First-principles data

Formula; Case; Functional; Change in the cell's outward dipole (with Ga in the top atomic layer, from the slab with Ga in the ninth atomic layer) [e Å]; Change in the cell's outward dipole (with Ga in the second atomic layer, from the slab with Ga in the ninth atomic layer) [e Å]; Change in the cell's outward dipole (with Ga in the third atomic layer (between the dimer rows), from the slab with Ga in the ninth atomic layer) [e Å]; Change in the cell's outward dipole (with Ga in the third atomic layer (under a dimer row), from the slab with Ga in the ninth atomic layer) [e Å]; Change in the cell's outward dipole (with Ga in the fourth atomic layer (between the dimer rows), from the slab with Ga in the ninth atomic layer) [e Å]; Change in the cell's outward dipole (with Ga in the fourth atomic layer (under a dimer row), from the slab with Ga in the ninth atomic layer) [e Å]
−3.0% biaxially strained Si(001)-2×1 with H termination; neutral Ga atom on Si's site, 2.22 nm² cell; r2SCAN+rVV10; -0.21; -0.10; -0.18; -0.23; -0.06; -0.12